First-principles data

tetragonal molybdenum monoboride, (1 0 0) face, slab thickness = 4.7 Å
functional: HSE12s
density of states within about 0.2 eV of the Fermi level: 0.528 states/eV per atom

Mg₅La₂Y [I4/mmm], (1 1 0) face, slab thickness = 12.9 Å
functional: r2SCAN meta-GGA
density of states within about 0.2 eV of the Fermi level: 0.946 states/eV per atom

InGa3, (100) film, about 8 Å thick ({110} on the underlying tetragonal axes), with Zn for the outermost Ga
functional: HSE06 hybrid DFT
remark: doubtful
density of states within about 0.2 eV of the Fermi level: 0.344 states/eV per atom

La₃P₂ [R3̄m], (112̄0) face, slab thickness = 6.2 Å
functional: HSE06 hybrid DFT
density of states within about 0.2 eV of the Fermi level: 0.774 states/eV per atom